* ZrTiSe3Te in Cm, No. 8: DFT-LDA density of states within about 0.2 eV of the Fermi level 0.246 states/eV per atom
* ZrPd2NiSi4 in Pm, No. 6: r2SCAN meta-GGA lattice constant a 5.647 Å, lattice constant b 3.707 Å, lattice constant c 5.803 Å, density 6.630 g/cm³, mean distance to the nearest neighbour 2.397 Å, β of the conventional cell 101.6 °
* TiMn2Fe5 in I4/mmm, +1.5% biaxial strain in the (001) plane: DFT (PBEsol) (remark: doubtful: it relaxed to a cell whose proportions differ from the given one's by over 8%) volume 11 Å³/atom
* Ga4TeSe3 in Cm, No. 8, +0.8% uniaxial strain along [010]: HSE06+D3(BJ) theoretical smallest direct gap 1.481 eV
* VNi2Si3 in P-4m2, No. 115: r2SCAN meta-GGA lattice constant a 3.785 Å, lattice constant c 5.533 Å, density 5.293 g/cm³, mean distance to the nearest neighbour 2.337 Å
* Ca2Co2SiN in Immm, No. 71: MACE-MPA-0 (machine-learned potential) lowest optical phonon at the zone centre (negative if imaginary) 97.22 cm⁻¹
* ScMnAu2 in P4/mmm: PBEsol+SOC (remark: not the ground state) magnetic moment 0.9 μB/atom
* Mn5In2Al in I4/mmm, No. 139: rVV10 formation energy 0.1 eV/atom
* L10 CoNi, started as P4/mmm: DFT (PBEsol) magnetic moment 1.1 μB/atom [measured: CoNi (Fm-3m): saturation moment per atom = 1.2 μB (extrapolated to 0 K and infinite field, magnetic induction)]
* LiSn2Cl5 in P1, +3% biaxial strain in the (001) plane, other dimensions held: r2SCAN-L theoretical smallest direct gap 2.924 eV
* Pd3In2 in P-3m1: DFT (PBEsol) volume 18 Å³/atom
* Zr6FeMg5 in Immm: r2SCAN meta-GGA density of states within about 0.4 eV of the Fermi level 0.762 states/eV per atom